crystal & case & method & remark & free-surface segregation energy from its most stable form, which pushes one Co off its site into an interstice, in bulk CoSi2 (negative if bound) (solute left where the cleavage finds it) [eV] \\
\hline
interstitial C at the Σ9 (221)[1-10] symmetric tilt grain boundary in fluorite CoSi2 & one solute atom per 1.27 nm² & r2SCAN & not checked against measurements; it's nearly two separate defects in one place; on the faces it's nearly two separate defects & -0.17 \\